DFT results

At the LAK level, antifluorite disodium oxide shows an electron effective mass m* of 0.37 m_e.
At the LDA level, SnPdTi (F-43m, #216) (in the HfPdSn lattice) shows an electron effective mass m* of 0.93 m_e.
According to WC, diamond (carbon) ((001)-plane biaxial strain: +1.6%) has an electron effective mass m* of 0.39 m_e. Measurements on unstrained C (diamond, Fd-3m) find an electron mass of 0.386 m_e (single crystal, conductivity, time-resolved cyclotron resonance).
According to PBE+SOC, antifluorite lithium selenide (Fm-3m, #225) ((001)-plane biaxial strain: +1%) has an electron effective mass m* of 0.48 m_e.
According to PBE, Al2RuTi (F-43m, #216) has an electron effective mass m* of 0.41 m_e.
According to LDA, rock-salt CaO (Fm-3m) (at 8 GPa) has an electron effective mass m* of 0.51 m_e. Experimentally, CaO (phase not stated) at ambient pressure has an electron mass of 0.5 m_e (700 K, Hall mobility).
According to PBEsol, Bi2YO4F (P4/mmm, #123) has an electron effective mass m* of 0.25 m_e.
According to SCAN, Al2InPAs2 (P3m1, #156) has an electron effective mass m* of 0.34 m_e.
According to PBEsol+D3, potassium auride oxide (K3AuO) (Pm-3m, #221) ((001)-plane biaxial strain: -0.5%) (remark: doubtful) has an electron effective mass m* of 0.30 m_e.
At the PBEsol level, NaMgAs (P4/nmm) (+1% biaxial strain in the (001) plane) shows an electron effective mass m* of 0.11 m_e.
At the AM05 level, half-Heusler ScNiSb (F-43m) shows an electron effective mass m* of 0.85 m_e.
At the LDA level, ScYN2 (P3m1, #156) shows an electron effective mass m* of 0.68 m_e.